{"compound": "zinc-blende indium(III) phosphide", "space_group": "F-43m", "system": "complex of a P vacancy and a N substitutional on P (V_P–N_P), charge 0, spin 1/2, about C1 symmetry, nucleus: In with 1 N at 2.25 Å and 2 P at 2.64 Å, with the most spin", "method": "HSE06 hybrid DFT", "remark": "this charge is never the stable one", "net spin on the atom (in its Voronoi cell) [electrons]": 0.356, "net s spin on the atom (in its PAW sphere) [electrons]": 0.135, "net p spin on the atom (in its PAW sphere) [electrons]": 0.130, "net d spin on the atom (in its PAW sphere) [electrons]": 0.006}
{"compound": "tungsten (110) (clean starting surface, added oxygen coverage 14.2 nm⁻²)", "system": "recoil ejection of O from the surface, PKA: outermost O with 3 O–W bonds to the surface, direction: outward normal, cell: 0.85 nm², temperature: 0 K", "method": "r2SCAN molecular dynamics", "remark": "this method missed its lab check on differences between elements' cohesive energies", "threshold recoil energy [eV]": 7.03, "ratio of the threshold recoil energy to the frozen-atom removal energy": 1.04}
{"compound": "monoclinic ZrO2", "space_group": "P21/c", "system": "C on O's site next to interstitial H, charge +3, on the O site with 3 Zr at 2.05 to 2.16 Å, atom: C with 1 H at 1.09 Å, 2 O at 1.44 to 1.46 Å and 3 Zr at 2.24 to 2.77 Å, part of the defect", "method": "r2SCAN ΔSCF", "remark": "such values missed their lab check; less sure, as charge may have moved towards the hole", "core-level C 1s binding-energy shift (relative to interstitial C at charge +4) [eV]": -5.21, "final-state (screening) part of the C 1s shift (relative to interstitial C at charge +4) [eV]": -0.61}
{"compound": "reaction Rh(EtCp)(cod)* → Rh(EtCp)* + cod* on Rh(211)", "system": "cod: 1,5-cyclooctadiene", "method": "harmonic transition-state theory on r2SCAN+rVV10//rev-vdW-DF2", "remark": "the same calculation in rev-vdW-DF2 missed its lab check on barriers; the barrier may be far too high, as the path may not begin at the reactant's lowest pose; DFT didn't follow the whole path; the slab's lower magnetic state isn't used", "log10 of the reaction probability per collision from the gas (300 °C)": 0.0}
{"compound": "rutile TiO2", "space_group": "P42/mnm", "system": "Al on Ti's site, net spin 1 μB at charge 0 and 0 μB at charge -1", "method": "DD-r2SCAN + one-dimensional multiphonon theory with HSE06 coupling", "remark": "depends on the cell's size; the host also self-traps holes; from an extrapolated curve; other routes probably dominate; such values missed their lab check badly, and real capture can be far faster", "direct multiphonon capture cross-section at 300 K (hole capture at charge -1) [cm²]": 1.2e-15}
{"compound": "the reactant complex of the gas-phase ligand exchange ScHCl2 + AlH3 → ScH2Cl + AlH2Cl", "system": "singlet", "method": "ωB97X-D3(BJ)", "Sc-Cl distance (bond that the reaction breaks) [Å]": 2.27, "Sc-Cl Mayer bond order (bond that the reaction breaks)": 1.10, "Al-H distance (bond that the reaction breaks) [Å]": 1.72, "Al-H Mayer bond order (bond that the reaction breaks)": 0.48, "Sc-H distance (bond that the reaction forms) [Å]": 1.95, "Sc-H Mayer bond order (bond that the reaction forms)": 0.47}
{"compound": "polar orthorhombic ZrO2 (space group 29) with cation-site Al at 12.5% and compensating O vacancies on 3.12% of the O sublattice", "system": "biaxially strained (0%) (111) film, single Zr28Al4O62 SQS, coherent polarization reversal through the tetragonal structure", "method": "HSE06 on r2SCAN+rVV10 geometries", "remark": "not checked against measurements; the polar phase is strongly distorted; the tetragonal structure is distorted; the reversed state isn't stable", "barrier to reach the tetragonal phase [meV per formula unit]": 10.6}
{"compound": "rutile stannic oxide", "space_group": "P42/mnm", "system": "complex of an O vacancy and a Ga substitutional on Sn (V_O–Ga_Sn), charge +2, spin 1/2, about Cs symmetry, nucleus: Sn with 6 O at 2.02 to 2.21 Å, 2.21 Å from the atom with the most spin", "method": "r2SCAN on HSE06 geometries", "remark": "the isotropic part lacks core polarization", "isotropic ¹¹⁹Sn hyperfine coupling a [MHz]": 106, "axial ¹¹⁹Sn hyperfine coupling b (A∥ = a + 2b) [MHz]": 4.62}
{"compound": "amorphous Si2N2O with 1.7 NH2, 3.4 OH and 3.4 NH per nm²", "system": "etch step (*N)(*O)2Si(NH2) + HF(g) + NH3(g) → (*N)(*O)2SiF + NH3(g) + NH3(g) (HF replacing NH2, with NH3 as the proton's relay), at the Si that starts bonded to O at 1.63, O at 1.64, N at 1.71 and N at 1.72 Å, whose 1.71 Å bond breaks, 1.18 nm² cell", "method": "RPBE//r2SCAN+rVV10", "remark": "r2SCAN+rVV10 missed its lab check on barriers; a higher saddle may lie on the way; its edge-sharing tetrahedra may be unusually reactive; one patch of a glass that a learned potential made; one site of one small amorphous model; the saddle covers only a later part of the step; the saddle covers only part of the step; the saddle may be that of another motion; the surface is metastable, as it has a lower form", "reverse barrier (from the adsorbed products) [eV]": 1.06}
{"compound": "organosilicate glass (SiCOH) in porous form (methyl:Si = 2:3, cell formula Si27C18O45H54)", "system": "reaction Si-O + H2S → Si-SH + H-O of one molecule with one Si-O bond, single typical site: bond length 1.61 Å, Si under attack with 4 O neighbors, departing O with 2 Si neighbors and a bond angle of 149°", "method": "r2SCAN+rVV10", "remark": "the glass is a bond-switching model", "zero-point correction to the energy of the molecule beside the bond before it reacts (relative to the free gas and the empty glass) [eV]": 0.04, "zero-point correction to the reaction energy (from the free gas and the empty glass) [eV]": 0.13}
{"compound": "hydroxylated hexagonal La2O3(0001), with 10.0 OH per nm²", "system": "O atom (in HO2; bonded to H and O, and to La of the surface; donating an H bond to O) of the adsorbed product of the step OH* + H2O2 → OOH* + H2O, coverage 0.83 per nm²", "method": "r2SCAN ΔSCF on r2SCAN+rVV10 geometries", "remark": "its lab check passed, but had no case like this; one of several forms of this termination; the surface is metastable, as it has a lower form; the substrate's O line converged slowly; the product may have lower forms", "initial-state part of the O 1s shift (relative to the substrate's own line) [eV]": 3.15}
{"compound": "amorphous indium-zinc oxide (2:1 In:Zn)", "system": "In atom (bonded to 5 O; to 6 O without the defect; 2.35 Å from the defect) at an O vacancy (charge +2; the missing O was bonded to 4 In; nearest metals In at 2.3 Å, In at 2.4 Å, In at 2.5 Å, In at 2.8 Å and Zn at 3.4 Å)", "method": "r2SCAN meta-GGA", "remark": "not checked against measurements; a learned potential made the glass; without the cell's charged background, about 0.2 eV higher per unit of positive charge; with the core hole its sign may differ", "initial-state In 1s binding-energy shift (relative to its element's mean in the defect-free film) [eV]": 0.02, "initial-state In 1s binding-energy shift (relative to the same atom without the defect) [eV]": 0.40}
{"compound": "SiO2/4H-SiC(11-20) stack", "system": "C atom (bonded to 2 C at 1.64 to 1.65 Å and 1 Si at 1.82 Å; 0.7 Å from the defect's centre; 1.2 Å into the 4H-SiC from the interface) at a Si vacancy (charge -2; 0.7 Å into the 4H-SiC from the interface) in a stack", "method": "r2SCAN ΔSCF on HSE06 geometries", "remark": "atoms' shifts narrowly missed their lab check; one small model of the interface; atoms move off their sites; not converged with the cell's size", "core-level C 1s binding-energy shift (relative to the mean line inside the 4H-SiC without the defect) [eV]": 0.68}
{"compound": "m-hafnia", "system": "complex of a Ti substitutional on Hf and a S substitutional on O (Ti_Hf–S_O), charge -2, spin 1, on the O site with 3 Hf at a mean 2.08 Å, about C1 symmetry, nucleus: O with 3 Hf at 2.09 to 2.21 Å and 1 Ti at 2.16 Å, 2.16 Å from the atom with the most spin", "method": "HSE06 hybrid DFT", "principal ¹⁷O hyperfine value (smallest in size) [MHz]": 1.57, "principal ¹⁷O hyperfine value (middle in size) [MHz]": -1.69, "principal ¹⁷O hyperfine value (largest in size) [MHz]": 3.73, "core-polarization part of the isotropic ¹⁷O hyperfine coupling [MHz]": 0.71}
{"compound": "amorphous Ga-Zn oxide (Ga:Zn = 1:5)", "system": "O atom (neighbours Zn at 1.96 Å (which has 4 O), Zn at 1.97 Å (3 O), Zn at 2.05 Å (4 O), Zn at 2.09 Å (4 O); 2.95 Å from the defect) at an O vacancy (charge 0; the missing O was bonded to 2 Ga and 1 Zn; nearest metals Ga at 1.6 Å, Ga at 1.8 Å, Zn at 2.5 Å, Zn at 3.0 Å and Zn at 3.4 Å), 1 eV broadening, energy scale calibrated to ZnO's measured peak", "method": "r2SCAN with half a core hole", "remark": "not checked against measurements; a learned potential made the glass", "peak cross-section of the O K-edge absorption (1st of 2 peaks) [Mb]": 1.18, "peak cross-section of the O K-edge absorption (2nd of 2 peaks) [Mb]": 0.65}
{"compound": "adsorbate-free Ta(110)", "system": "N atom (in C6H18HfN3; bonded to 2 C and Hf, and to Ta of the surface; one of 2 alike) of the adsorbed product of the step Hf(NMe2)4 → Hf(NMe2)3* + NMe2*, at a coverage of 0.81/nm²", "method": "PBEsol ΔSCF on r2SCAN+rVV10 geometries", "remark": "its lab check passed, but had no case like this; the product may have lower forms", "core-level N 1s binding energy (from the Fermi level, calibrated to one measured line) [eV]": 398.83}